{"compound": "WTe2", "space_group": "Pmn21", "system": "sheet, 2 layers", "method": "PBE+D3(BJ)", "cleavage energy [J m⁻²]": 0.6}
{"compound": "GeSb2STe3", "space_group": "R3m, no. 160", "system": "two-dimensional crystal, number of layers: 1", "method": "LDA", "cleavage energy [J m⁻²]": 0.3}